Calculated properties

| crystal | case | method | remark | result |
|---|---|---|---|---|
| InGaZnO₄ in a low-density amorphous state at 5.24 g/cm³ | O atom (neighbours Ga at 1.90 Å (which has 4 O), Ga at 1.93 Å (5 O), In at 2.06 Å (4 O); 2.32 Å from the defect) at an O vacancy (charge +2; the missing O was bonded to 1 In, 1 Ga and 1 Zn; nearest metals Ga at 2.1 Å, In at 2.4 Å, Zn at 2.4 Å, Zn at 2.8 Å and In at 3.2 Å) | HSE06 ΔSCF on r2SCAN geometries | not checked against measurements; a learned potential made the glass; without the cell's charged background, about 0.2 eV higher per unit of positive charge | E_B(O 1s) − ⟨E_B(O 1s, defect-free film)⟩ 0.43 eV |
| amorphous In-Ga-Zn oxide (In:Ga:Zn = 2:1:2) | O atom (neighbours Zn at 1.95 Å (which has 4 O), In at 2.09 Å (6 O), In at 2.16 Å (6 O), In at 2.26 Å (6 O)), defect-free, quenched sample 2 | LAK ΔSCF on r2SCAN geometries | not checked against measurements; a learned potential made the glass | E_B(O 1s) − ⟨E_B(O 1s, defect-free film)⟩ -0.06 eV |
| orthorhombic Hf0.5Zr0.5O2 between W(001) electrodes with 6.0 more O per nm² | O atom (bonded to 1 W at 1.85 Å and 1 Hf at 1.96 Å with an angle of 126°; 1.5 Å into the orthorhombic Hf0.5Zr0.5O2 from the electrode's outer plane that the polarization points away from) in a stack | PBEsol ΔSCF on r2SCAN geometries | atoms' shifts narrowly missed their lab check; one small model of the interface; the stack has a lower, rebuilt form; the shift's zero is unsure by a few tenths of an eV | O 1s XPS chemical shift referenced to the mean line of atoms 3 to 5.5 Å from the metal in orthorhombic Hf₀.₅Zr₀.₅O₂ -0.53 eV; initial-state part of the O 1s shift (relative to the mean line 3 to 5.5 Å from the metal in the orthorhombic Hf0.5Zr0.5O2) 0.03 eV; final-state (screening) part of the O 1s shift (relative to the mean line 3 to 5.5 Å from the metal in the orthorhombic Hf0.5Zr0.5O2) -0.56 eV |
| nitrided SiO₂/Si(001) | O atom (bonded to 2 Si at 1.64 Å with an angle of 134°; 2.7 Å from the defect's centre; 0.2 Å into the amorphous SiO2 from the interface) at a regular Si-Si bond with added H (charge +1; 1.2 Å into the Si from the interface) in a stack | HSE06 ΔSCF | atoms' shifts narrowly missed their lab check; one small model of the interface | defect-induced shift in the O 1s binding energy of the same atom 0.79 eV |